## K2CuBiF6 (P4/mmm)
PBE+D3 results
remark: doubtful: it includes the strain energy of another functional's geometry
energy of formation: -2.2 eV per atom